DFT results

compound, system, method, Br 4p AO contribution to the excess-electron MO (fragmented anion) [%], root-mean-square radius of the orbital occupied by the excess electron in the dissociated anion [Å]
gaseous NFBr, name: bromofluoronitrogen, ωB97M-V//ωB97X-D3(BJ), 97, 1.4